ordered Ba0.5Sr0.5RhN in #115 | r2SCAN meta-GGA | interband contribution to ε_2 at 3 eV 7.3 | interband contribution to ε_2 at 5 eV 3.3
Sr2Pd6ZnB in #166 | r2SCAN meta-GGA | number of 4d electrons per palladium atom in filled states 9.5 | occupied Pd 4d band centre relative to E_F -2.88 eV | number of 3d electrons per zinc atom in filled states 10 | occupied Zn 3d band centre relative to E_F -7.19 eV | number of 2p electrons per boron atom in filled states 2.4 | occupied B 2p band centre relative to E_F -4.56 eV
Hf3Co2Ni in #65 | r2SCAN meta-GGA | theoretical E_g (with SOC) 0.00 eV
C10H12N4O5S in P1 | HSE06 hybrid DFT | theoretical direct band gap 4.27 eV | theoretical E_g (with SOC) 4.18 eV
InSn4 in #65 | r2SCAN meta-GGA | lightness (L*) 95 | a* value -1 | b* -1 | C* (CIELAB color) 2
AgH3F4 in R-3c | r2SCAN meta-GGA | theoretical E_g 3.12 eV
Ca2AgZn2 in #15 | r2SCAN meta-GGA | distance between nearest zinc atoms 2.63 angstrom | d_NN(Ag–Zn) 2.67 angstrom | d_NN(Ca–Zn) 3.11 angstrom
Ba2Ir3CuSb4 in P-4m2 | r2SCAN meta-GGA | resistivity–mean free path product along the worst axis 36.4 ×10⁻¹⁶ Ω m²